First-principles data

We ran r²SCAN-D4//ωB97X-D3(BJ) on gaseous CrOBr2⁺ (doublet, cation of: dibromooxochromium) and found that its E_el(quartet) − E_el(doublet) is 0.88 eV.
We ran LAK on r²SCAN geometries on an O atom (bonded to 1 In, 1 Ga and 1 Zn; 2.77 Å from the defect) at an O vacancy (charge 0; the missing O was bonded to 3 In and 1 Ga; nearest metals In at 1.8 Å, Ga at 1.9 Å, In at 2.6 Å, In at 3.4 Å and In at 3.6 Å) in amorphous multicomponent oxide with In, Ga and Zn cations in a mole ratio of 2:1:1 (remark: such values missed their lab check; a learned potential made the glass) and found that its nuclear quadrupole coupling constant C_Q of ¹⁷O is 4.43 MHz.
We ran DFT-HSE06 on P on Si's site in HfSiO4 [I41/amd] (charge -2, spin 1/2, about C1 symmetry, nucleus: Si with 4 O at 1.66 to 1.75 Å and 1 P at 2.44 Å, 2.44 Å from the atom with the most spin) (remark: this charge is never the stable one) and found that its N↑ − N↓ in the atom's Voronoi cell is 0.040 electrons, its s contribution to the site's PAW-sphere spin magnetisation is 0.005 electrons, its local p-channel spin population (PAW-sphere projection) is 0.012 electrons and its integrated d spin density inside the atomic PAW sphere is 0.006 electrons.
We ran DFT-r2SCAN on antipolar orthorhombic (Pbca) Hf0.5Zr0.5O2 with Ge on 6.25% of the cation sites (clamped to the polar phase's (001) plane at 0% biaxial strain, in its own lowest orientation, one quasi-random Hf15Zr15Ge2O64 cell) (remark: not checked against measurements) and found that its energy relative to the polar o-phase (Pca2_1) film is 27.0 meV per formula unit.
When an O atom (in Cl2HHfO; bonded to H and Hf; accepting an H bond from O) of the adsorbed product of the step O-HfCl3* + H2O → O-HfCl2(OH)* + HCl (earlier: HfCl4 binds at O-H and loses Cl as HCl) on amorphous Ta2O5 surface with OH at an areal density of 4.7 nm⁻² (θ = 0.79 nm⁻²) is calculated with PBEsol ΔSCF on r²SCAN+rVV10 geometries (remark: not checked against measurements; one small patch, and a learned potential made the glass; the surface is metastable, as it has a lower form; the product may have lower forms), the O 1s chemical shift referenced to the oxygen atom bonded to 2 H in the free H2O molecule is -3.73 eV.
We ran scalar-relativistic r²SCAN on an isolated neutral S–Rh atom pair (rhodium projectile, sulfur target at rest, energies in the laboratory system, classical scattering by the repulsive branch of the lowest state identified) (remark: not checked against measurements) and found that its S_n at 421 eV is 549 eV Å², its S_n at 1263 eV is 1060 eV Å², its S_n at 4210 eV is 1850 eV Å² and its S_n at 12629 eV is 2690 eV Å².
When the reaction H2 → H* + H* on clean NiAl(110) surface (0.92 nm² surface unit cell) is calculated with RPBE//r²SCAN+rVV10 (remark: not checked against measurements), the energy change from isolated reactants to adsorbed products, surface annealed is -0.32 eV.
We ran DFT-r2SCAN on W at the Σ9 (114)[1-10] symmetric tilt grain boundary in fcc Rh (most stable site, one solute atom per 1.23 nm²) and found that its closest W-Rh separation at the solute atom is 2.56 Å, its Bader charge on the W solute atom is 1.18 e and its volume of the Voronoi polyhedron around the W solute is 13.8 Å3.
We ran PBE0-D3(BJ)//ωB97X-D3(BJ) on the gas-phase dissociative ionization e⁻ + GeCl3(OSiMe3) → GeCl3⁺ + OSiMe3 + 2 e⁻ (remark: not checked against measurements) and found that its thermochemical threshold E_th(0 K) is 12.76 eV.
We ran r²SCAN-D4//ωB97X-D3(BJ) on the gas-phase dissociative electron attachment e⁻ + InCl2(OPh) → InCl2⁻ + OPh (remark: not checked against measurements) and found that its thermochemical threshold E_th(0 K) is -1.18 eV.
When electron-impact cracking of TeBr2 gas to TeBr⁺ + Br + 2e⁻ is calculated with PBE0-D3(BJ)//ωB97X-D3(BJ) (remark: not checked against measurements), the thermochemical threshold E_th(0 K) is 10.74 eV.
When 2H-WSe2 (P63/mmc) with Ta on 12.5% of the W sites (2.0×10²¹ cm⁻³) (bulk layered crystal, periodic array of neutral dopants, at the undoped r2SCAN+rVV10 lattice, no spin-orbit coupling) is calculated with r²SCAN on r²SCAN+rVV10 geometries (remark: not checked against measurements), the change in VBM energy due to doping, with the host atom cores as reference is 0.189 eV, the Bloch spectral weight of the VB edge is 94 %, the tantalum character of the valence band edge is 10 %, the ΔE_C on doping (host-core aligned) is 0.098 eV, the fraction of spectral weight preserved at the conduction band edge is 94 % and the percentage contribution of tantalum to the conduction band minimum (CBM) is 2.4 %.
When an isolated TiO2(112) slab of 6 cation layers cleaved from bulk anatase (I41/amd) (O-to-N exchange at 3:2, 1× per face per 29 Å² cell) is calculated with r²SCAN+rVV10 (remark: not checked against measurements), the expansion (+) or contraction (−) of the 1–2 cation layer spacing relative to bulk (numbering starts at the outermost layer, both faces averaged) is -27.0 %, the expansion (+) or contraction (−) of the 2–3 cation layer spacing relative to bulk (numbering starts at the outermost layer, both faces averaged) is 1.3 % and the expansion (+) or contraction (−) of the 3–4 cation layer spacing relative to bulk (numbering starts at the outermost layer, both faces averaged) is -0.9 %.
We ran CCSD(T)//ωB97X-D3(BJ) on the gas-phase dissociative ionization e⁻ + AlH2(NHMe) → AlH2⁺ + NHMe + 2 e⁻ (remark: not checked against measurements) and found that its thermochemical threshold E_th(0 K) is 11.48 eV.
When the gas-phase reaction Se(OiPr)2 → Se(OH)(OiPr) + propene is calculated with transition-state theory on CCSD(T)//PBE0-D3(BJ) (remark: not checked against measurements), the log10 of the HPL rate constant k∞ in s⁻¹ at 200 °C is -12.4, the log10 of the HPL rate constant k∞ in s⁻¹ at 300 °C is -7.7 and the log10 of the HPL rate constant k∞ in s⁻¹ at 400 °C is -4.5.
We ran r²SCAN+rVV10 on the reaction O-H* + TiCl4 → O-TiCl3* + HCl (first ligand exchange) on amorphous InGaZnO4 with an areal OH density of 6.9 groups/nm² (surface cell area 1.16 nm²) (remark: one patch of a glass that a learned potential made; other bonds change too) and found that its zero-point contribution to the forward activation energy, from the start of the path is -0.15 eV, its ΔZPE of the transition state relative to the separated reactants is -0.12 eV and its ΔZPE of reaction (separated reactants → separated products) is -0.14 eV.
We ran optB88-vdW//rev-vdW-DF2 on O* + H2* → H* + OH* on W(110) (remark: not checked against measurements) and found that its reaction energy with each species adsorbed separately is 0.27 eV.
When the reaction B-N + NH3 → B-NH2 + H-N of one molecule with one B-N bond in amorphous Si28B24N54C8H10 cell representing SiBCN with 8 at.% H (at one 1.51 Å bond picked for a low product, with the attacked B bonded to 3 N, and the leaving N to 1 B and 2 Si at angles of 96° and 105° to the bond, in the product) is calculated with r²SCAN+rVV10 (remark: the glass is a bond-switching model), the Bader charge on the attacked B atom is 2.26 e, the Bader charge of the leaving nitrogen is -1.96 e, the q_Bader(N of the molecule) is -1.61 e and the Bader charge q(H) of the transferred atom is 0.43 e.
We ran ωB97X-D3(BJ) on the gas-phase oxidative-addition TS for RhCl3 + SiH4 → RhH(SiH3)Cl3 (singlet channel, step 1 out of 2) and found that its magnitude of the imaginary wavenumber is 68 cm^-1 and its Hirshfeld fragment charge (first reactant) is -0.10 e.
When the reaction SiH2Cl2(g) → SiHCl2* + H* (dissociative adsorption) at the two atoms of one dimer (bare Ge and bare Ge) on clean, fully strained Si0.75Ge0.25(001)-2×1, lattice-matched in plane to Si (strain −1.0%) (surface cell area 2.36 nm²) is calculated with transition-state theory on HSE06-D3(BJ)//r²SCAN+rVV10 (remark: r2SCAN+rVV10 missed its lab check on barriers; one random arrangement of the alloy), the log10 of the rate constant in s⁻¹ from the adsorbed state at 800 °C is 9.0 and the log10 of the rate constant in s⁻¹ from the adsorbed state at 1000 °C is 9.5.
We ran B3LYP-D4/C-PCM on the second transition state in the aqueous cleavage of the Si-N bond of Si(OH)3-NHSi(OH)3 (a cluster model of silicon nitride) by acid hydrolysis with H3O⁺ (3 further explicit waters, etchant at 1 mol/L, associative path; at this point: Si-N breaks and H transfer) and found that its r(Si–N_leaving) is 2.092 Å and its magnitude of the imaginary wavenumber is 462 cm^-1.
When the elementary step SiF3N(CH3)2* + * → SiF2N(CH3)2* + F* on Mo3Si(110) with Si termination is calculated with optB88-vdW//rev-vdW-DF2 (remark: not checked against measurements), the reaction energy with each species adsorbed separately is -0.72 eV.
When the reaction SiH2Cl2(g) → SiH2Cl* + Cl* (dissociative adsorption; SiH2Cl goes to the Si atom and Cl to the Sb atom) at the two atoms of one dimer (bare Si and bare Sb) on Si(001)-(2×1):H surface, apart from the reacting sites (surface cell area 2.36 nm²) is calculated with HSE06-D3(BJ)//r²SCAN+rVV10 (remark: not checked against measurements; other bonds change too; the surface rearranged as it relaxed), the energy of the product relative to the separated reactants is -0.20 eV.
When gaseous MoCl(CO)4⁻ (singlet, anion of: tetracarbonylchloromolybdenum) is calculated with ωB97X-D3(BJ), the Hirshfeld charge of the molybdenum atom is 0.23 e, the Hirshfeld charge of the chlorine atom is -0.43 e, the minimum Hirshfeld charge on a single CO ligand is -0.26 e and the max. signed Hirshfeld charge on one CO ligand is -0.14 e.